* AlB2-type ytterbium disilicide: DFT (r2SCAN) plasma frequency 3.88 eV, rms Fermi velocity 5.17 ×10⁵ m/s, resistivity times mean free path 18.1 ×10⁻¹⁶ Ω m², lowest plasma frequency 3.24 eV, highest plasma frequency 4.16 eV, resistivity times mean free path along best axis 16.4 ×10⁻¹⁶ Ω m²
* tetragonal Au4 Bi1 Ge3 La2 (P4̄m2): DFT (r2SCAN) volume 22.6 Å³/atom
* orthorhombic Ba1 Cu1 Ho2 O5 (Pnma): DFT (r2SCAN) net moment without 4f moments 0.00 μB per formula unit
* orthorhombic Ca2 La1 Ni1 (Amm2): DFT (r2SCAN) states at the Fermi level per eV per atom of its element (Ca 3d) 0.58, states at the Fermi level per eV per atom of its element (La 5d) 0.83, states at the Fermi level per eV per atom of its element (La 4f) 0.093, states at the Fermi level per eV per atom of its element (Ni 3d) 0.22